Calculated properties

crystal  case  method  remark  result
amorphous SiO2 with 4.1 OH/nm²  reaction OH* + ethanedithiol → C2H5S2* + H2O (ethanedithiol = 1,2-ethanedithiol), 1.45 nm² supercell  rev-vdW-DF2//r2SCAN+rVV10  r2SCAN+rVV10 missed its lab check on barriers; one patch of a glass that a learned potential made; the slab has a lower form  activation barrier (from the adsorbed state) 1.62 eV; transition-state energy (relative to the separated reactants) 0.73 eV
trigonally bonded (sp²) a-BN  reaction B-N + NH3 → B-NH2 + H-N of one molecule with one B-N bond, attack at the B of one BN3 unit, 1.5 Å bond taken as typical, leaving N shared by 3 B at 114° and 115° to this bond  PBE0-D3(BJ) on r2SCAN+rVV10 geometries  the glass is a bond-switching model; the highest of 2 saddles  theoretical gap of the cell at Γ (at the transition state) 4.18 eV
amorphous oxide with a metal composition of In:Ga:Zn = 3:2:1  O atom (bonded to 2 In and 1 Ga; 2.89 Å from the defect) at an O vacancy holding one H (charge +1; as H on metal; the missing O was bonded to 2 In, 1 Ga and 1 Zn; nearest metals Ga at 1.9 Å, Zn at 2.5 Å, In at 2.7 Å, In at 3.1 Å and In at 3.6 Å)  r²SCAN  not checked against measurements; a learned potential made the glass; without the cell's charged background, about 0.2 eV higher per unit of positive charge; with the core hole its sign may differ  initial-state O 1s binding-energy shift (relative to its element's mean in the defect-free film) -0.29 eV; initial-state O 1s binding-energy shift (relative to the same atom without the defect) 0.05 eV
amorphous Al2O3 with 7.2 OH/nm²  reaction O-[C10H23Si]* + MoCl5 → O-MoCl4* + [C10H23Si]Cl at a full inhibitor layer of (dimethylamino)dimethyl(octyl)silane (bound by SiMe2(nOct)(NMe2) + H* → SiC10H23* + C2H7N; 2.7 per nm²), less one molecule per cell,, 1.11 nm² supercell  rev-vdW-DF2//r2SCAN+rVV10  not checked against measurements; energies may be too low, as the slab itself rearranged; one patch of a glass that a learned potential made; the slab has a lower form  reaction energy (from the separated reactants to the adsorbed products) -0.81 eV
amorphous Si3N4 with 4.3 NH2 and 4.3 NH per nm²  reaction N-H* + SiH2I2 → N-SiH2I* + HI, 1.16 nm² cell, gas at 10 Pa  transition-state theory on rev-vdW-DF2//r2SCAN+rVV10  this method missed its lab check on sticking probabilities; its edge-sharing tetrahedra may be unusually reactive; one patch of a glass that a learned potential made; the adsorbed by-product has given its proton to another atom; the adsorbed molecule has a nearly broken bond; the slab has a lower form  log10 of the net rate per site in s⁻¹, ignoring competing reactions (150 °C) 2.8; log10 of the net rate per site in s⁻¹, ignoring competing reactions (250 °C) 1.9; log10 of the net rate per site in s⁻¹, ignoring competing reactions (350 °C) 1.3; log10 of the net rate per site in s⁻¹, ignoring competing reactions (450 °C) 0.8
InGaZnO4 in the amorphous phase  O atom (bonded to 1 Ga and 3 Zn; 3.19 Å from the defect) at an O vacancy holding one H (charge -1; as H on metal; the missing O was bonded to 3 In and 1 Zn; nearest metals Zn at 1.6 Å, In at 1.9 Å, In at 2.4 Å, In at 2.4 Å and Ga at 3.5 Å)  HSE06 on r2SCAN geometries  such values missed their lab check; a learned potential made the glass; metals trap two of the electrons, and in HSE06 such forms are almost never as stable as charge +1  quadrupole coupling C_Q of ¹⁷O -2.93 MHz
3C-SiC  Hf dopant on a C site (Hf_C), charge state +2, Hf relaxed off-center, resembling an interstitial–vacancy pair, free-carrier scattering neglected  HSE06 (partly with r2SCAN force constants) + T-matrix and Boltzmann transport  the same calculation in r2SCAN missed its lab check on dopants that give free carriers; the defect's scattering is probably a little low; may not be converged in the phonon mesh; from a small supercell, whose images affect the defect strongly  lattice thermal conductivity at 300 K (1e17 defects/cm³) 532 W/(m K); lattice thermal conductivity at 300 K (1e18 defects/cm³) 478 W/(m K); lattice thermal conductivity at 300 K (1e19 defects/cm³) 314 W/(m K); lattice thermal conductivity at 300 K (1e20 defects/cm³) 118 W/(m K)
SiBr2Cl adsorbed on the ScSi (010) face terminated by scandium and silicon (c axis shortest, b axis longest)  -  r2SCAN+rVV10//rev-vdW-DF2  the same calculation in rev-vdW-DF2 missed its lab check; the program warned about an electronic state; some starts fell apart, so it may be short-lived  formation energy (against HCl(g), SiH4(g), HBr(g) and H2(g)) -4.96 eV
initially bare wurtzite ZnO(10-10) after replacing 4.5 O per nm² by 2 Cl apiece  reaction O(surface) + Cl2(g) → 2 Cl(surface) + 1/2 O2(g), 1.34 nm² surface cell  HSE06//r2SCAN+rVV10  not checked against measurements; a rebuilt layer, which a real surface needn't reach  mean reaction energy (from zero up to this coverage) -1.52 eV
surface reaction CCCCC_ads → CCCC_ads + C_ads at the Al-terminated (100) surface of RuAl  -  optB88-vdW//rev-vdW-DF2  not checked against measurements  reaction energy (each species adsorbed separately) 1.06 eV
bare tungsten(110)  full inhibitor layer of butanoic acid (bound by nPrCOOH → C4H7O* + O* + ½ H2), 1.48 nm² surface unit cell, packing density 4.0 molecules/nm²  r2SCAN+rVV10  the first product reacted further  mean length of the C-W bonds to the surface 2.29 Å; mean length of the O-W bonds to the surface 2.17 Å; mean Bader charge of a molecule's largest adsorbed fragment -1.16 e; change in the cell's dipole moment from the uninhibited surface (positive if its positive end points outward) 0.85 e Å
bare anatase TiO2(101)  etch step *OH + *OH → *O + H2O(g) (H2O forming from OH and a neighbouring OH; once the site has reacted with 2 HF), 1.16 nm² surface cell  ωB97M-V//r2SCAN+rVV10  not checked against measurements; a better way to the gas may need less  desorption energy of the gaseous product 0.78 eV